PBEsol on HSE06 geometries predicts that Se on O's site in beta-Ga2O3 [C2/m] (charge +1, spin 1/2, on the O site with 3 Ga at a mean 1.91 Å, about C1 symmetry) (remark: this charge is never the stable one) has a total gallium spin population of 0.06 electrons, a total oxygen spin population of 0.47 electrons and a total selenium spin population of 0.48 electrons.